| Compound | Case | Theory | Remark | Ionic polarization P_ion (nominal charges) [μC cm⁻²] |
|---|---|---|---|---|
| anatase-phase TiO2 in which 1 Nd and 1 Ta replace Ti atoms in a cell of 8 formula units | lowest-energy configuration found, zero stress, space group P1, axes of the ideal anatase cell with a ≤ b | LDA | not checked against measurements; the cell is polar, so this may be a frozen ferroelectric's response; includes local shifts around the defects | 7.2 |
| perovskite cell of 8 SrTiO3 units with 1 of its titanium atoms replaced by carbon | stress-free, space group P1, pseudocubic axes a ≤ b ≤ c | PBEsol | not checked against measurements; the cell is polar, so this may be a frozen ferroelectric's response; omits the quantum motion that keeps real SrTiO3 non-polar; includes local shifts around the defects | 34.0 |
| anatase-phase TiO2 in which 1 In and 1 Sb replace Ti atoms in a cell of 8 formula units | lowest-energy configuration found, zero stress, space group P1, axes of the ideal anatase cell with a ≤ b | r2SCAN+rVV10 | not checked against measurements; the cell is polar, so this may be a frozen ferroelectric's response; includes local shifts around the defects | 3.0 |
| perovskite cell of 8 BaTiO3 units with 4 of its titanium atoms replaced by tin | disorder modeled by one SQS, zero external stress, Cc space group, a ≤ b ≤ c in pseudocubic notation | LDA | not checked against measurements; the cell is polar, so this may be a frozen ferroelectric's response; includes local shifts around the defects | 7.9 |
| TiO2 in the rutile structure with Sc on 2 of the Ti sites and 1 O site left vacant in 12 formula units | most stable configuration found, fully relaxed, Pm symmetry, ideal rutile axes, a ≤ b | PBEsol | not checked against measurements; the rutile cell can't hold a distortion that may lower it; the cell is polar, so this may be a frozen ferroelectric's response; undoped rutile TiO2 comes out much too soft; includes local shifts around the defects | 7.7 |
| rutile-phase TiO2 doped substitutionally with 1 Mg in place of Ti and interstitially with 2 H per 16 formula units | lowest-energy config. found, stress = 0, SG P-1, ideal rutile axes a ≤ b | LDA | not checked against measurements; the rutile cell can't hold a distortion that may lower it; functionals disagree on whether it's polar; undoped rutile TiO2 comes out much too soft; includes local shifts around the defects | 0.0 |
| rutile TiO2 | (100) film strained 50% of the way to the lattice of RuO2, space group Pnn2, the ideal rutile cell's axes | r2SCAN+rVV10 | not checked against measurements; functionals disagree on how polar it is; the cell is polar, so this may be a frozen ferroelectric's response; undoped rutile TiO2 comes out much too soft | 14.7 |
| (Al, V) co-doped rutile TiO2 with 1 Al and 1 V on Ti sites in 16 formula units | most stable configuration found, cell and ions fully relaxed, Cm symmetry, ideal rutile axes (a ≤ b) | LDA | not checked against measurements; the cell is polar, so this may be a frozen ferroelectric's response; undoped rutile TiO2 comes out much too soft; includes local shifts around the defects | 8.0 |
| TiO2 (anatase, 16 f.u.) with Al on 1 of the Ti sites and Cl on 1 of the O sites | lowest-energy configuration found, zero stress, space group P1, axes of the ideal anatase cell with a ≤ b | r2SCAN+rVV10 | not checked against measurements; the cell is polar, so this may be a frozen ferroelectric's response; includes local shifts around the defects | 4.5 |
| rutile-phase TiO2 doped substitutionally with 1 Al in place of Ti and interstitially with 1 H per 8 formula units | most stable configuration found, (101)-oriented film pseudomorphic on IrO2, P1 symmetry, axes of the ideal rutile cell | PBEsol | not checked against measurements; for one orientation of the dopants; the cell is polar, so this may be a frozen ferroelectric's response; undoped rutile TiO2 comes out much too soft; includes local shifts around the defects | 9.6 |
| periodic (110) heterostructure of rutile-structured TiO2 and SnO2 | repeat unit of 1 then 1 cation planes, zero applied stress, Pm symmetry, ideal rutile parent-cell axes, a ≤ b | r2SCAN+rVV10 | not checked against measurements; the cell is polar, so this may be a frozen ferroelectric's response; undoped rutile TiO2 comes out much too soft | 17.1 |
| a (001) superlattice of perovskite SrTiO3 and CaZrO3 | 1 and 1 cation planes in turn, stress-free, space group Pc, pseudocubic axes a ≤ b | r2SCAN+rVV10 | not checked against measurements; the cell is polar, so this may be a frozen ferroelectric's response; omits the quantum motion that keeps real SrTiO3 non-polar | 20.2 |
| perovskite SrTiO3 with 2 Sn for Ti in 8 formula units | one quasi-random cell, stress-free, space group Cmc21, pseudocubic axes a ≤ b ≤ c | r2SCAN+rVV10 | not checked against measurements; the cell is polar, so this may be a frozen ferroelectric's response; its symmetry isn't settled; omits the quantum motion that keeps real SrTiO3 non-polar; includes local shifts around the defects | 9.9 |
| anatase-phase TiO2 in which 1 Be and 2 Ta replace Ti atoms in a cell of 8 formula units | lowest-energy configuration found, zero stress, space group P1, axes of the ideal anatase cell with a ≤ b | LDA | not checked against measurements; the cell is polar, so this may be a frozen ferroelectric's response; includes local shifts around the defects | 9.3 |
| Sc-substituted SrTiO3 perovskite (2 Sc replacing Ti, 1 O vacancy, 4-f.u. cell) | lowest-energy configuration found, zero stress, space group Cm, pseudocubic axes with a ≤ b ≤ c | LDA | not checked against measurements; the cell is polar, so this may be a frozen ferroelectric's response; omits the quantum motion that keeps real SrTiO3 non-polar; includes local shifts around the defects | 16.0 |
| TiO2 in the rutile structure with Be on 1 of the Ti sites and 1 O site left vacant in 16 formula units | most stable ordering identified (P1), optimized at zero stress, undistorted rutile axes labeled so that a ≤ b | r2SCAN+rVV10 | not checked against measurements; the rutile cell is partly reconstructed; the rutile cell can't hold a distortion that may lower it; the cell is polar, so this may be a frozen ferroelectric's response; undoped rutile TiO2 comes out much too soft; includes local shifts around the defects | 11.6 |
| 8-formula-unit perovskite CaTiO3 cell containing 2 H in interstitial positions and 1 vacant Ca site | minimum-energy configuration among those sampled, fully optimized, P1 symmetry, a ≤ b ≤ c in pseudocubic notation | PBEsol | not checked against measurements; the cell is polar, so this may be a frozen ferroelectric's response; includes local shifts around the defects | 17.1 |
| a (110) superlattice of rutile TiO2 and GeO2 | 1 and 1 cation planes in turn, stress-free, space group Pmmm, the ideal rutile cell's axes a ≤ b | r2SCAN+rVV10 | not checked against measurements; functionals disagree on whether it's polar; undoped rutile TiO2 comes out much too soft | 0.0 |
| periodic (101) heterostructure of rutile-structured TiO2 and SiO2 | alternating 1 and 3 cation layers, zero stress, space group P21, axes of the ideal rutile cell | PBEsol | not checked against measurements; functionals disagree on how polar it is; the cell is polar, so this may be a frozen ferroelectric's response; undoped rutile TiO2 comes out much too soft | 7.9 |
| perovskite SrTiO3 with 4 Ca for Sr in 8 formula units | one quasi-random cell, (001) film clamped to the lattice of SrVO3, space group Pm, pseudocubic axes a ≤ b | LDA | not checked against measurements; the perovskite cell's tilts and polarity may come from its cation order; for one orientation of the dopants; the cell is polar, so this may be a frozen ferroelectric's response; omits the quantum motion that keeps real SrTiO3 non-polar; includes local shifts around the defects | 16.4 |
| periodically repeated stack of (001)-oriented TiO2 and HfO2 layers on a common anatase lattice | 1 and 1 cation planes in turn, stress-free, space group C2, the ideal anatase cell's axes a ≤ b | LDA | not checked against measurements; the cell is polar, so this may be a frozen ferroelectric's response | 8.7 |
| (Mg, Ta) co-doped rutile TiO2 with 1 Mg and 2 Ta on Ti sites in 8 formula units | Imm2 symmetry, lowest in energy of the configurations tested, relaxed at zero stress, axes as in ideal rutile (a ≤ b) | PBEsol | not checked against measurements; functionals disagree on how polar it is; the cell is polar, so this may be a frozen ferroelectric's response; undoped rutile TiO2 comes out much too soft; includes local shifts around the defects | 9.2 |
| PbTiO3 crystallized in a perovskite lattice | coherent (001) layer, biaxial misfit strain um = 0%, Amm2 phase, pseudo-cubic axes ordered a ≤ b | r2SCAN+rVV10 | not checked against measurements; the cell is polar, so this may be a frozen ferroelectric's response | 44.8 |
| Sr3Ti2O7 in the Ruddlesden-Popper structure with potassium on strontium sites and tantalum on titanium sites (1 K and 1 Ta in 2 formula units) | lowest arrangement found, stress-free, space group C2, the ideal Ruddlesden-Popper cell's axes a ≤ b | LDA | not checked against measurements; the cell is polar, so this may be a frozen ferroelectric's response; its symmetry isn't settled; includes local shifts around the defects | 3.3 |